Calculated properties

r2SCAN run on tetragonal Al₄CoGe₂Nd₂ (space group I4/mmm) finished: E_f = -0.67 eV atom⁻¹
r2SCAN run on tetragonal MgP₂ (space group I4₁22) finished: E_f = -0.47 eV atom⁻¹
r2SCAN run on cubic MgNTi₃ (space group Pm3̄m) finished: E_f = -0.78 eV atom⁻¹
rev-vdW-DF2 run on rhombohedral HgPSb (space group R3m) finished: E_f = 0.11 eV atom⁻¹